Calculated properties

alpha-LiGaO2 (space group R-3m); an optimally tuned hybrid (PBE-based, with a spin-orbit correction); calculated lowest direct band gap minus fundamental band gap from the optimally tuned hybrid: 0.20 eV
Pb3TiO5 (space group Pmc21); r²SCAN; static dielectric constant ε_0: 22.1
Gd2V2O2Se3 (space group C2/m, No. 12), (10-1) face; r²SCAN; surface formation energy: 0.84 J/m²
Pd6Pb2B (space group Fm-3m, No. 225); r²SCAN; total magnetic moment per atom: 0.00 μ_B/atom
Sc5Os2O12 (space group C2/m, No. 12); r²SCAN; calculated smallest direct gap: 0.65 eV
SrErPt4 (space group F-43m), (110) surface; r²SCAN; electron work function: 3.38 eV
CdAlO2 (space group R-3m, No. 166), (10-17) face; r²SCAN+U; surface formation energy: 0.49 J/m²
NaMgAlP2 (space group P21/c); r²SCAN; volume: 20.7 Å3/atom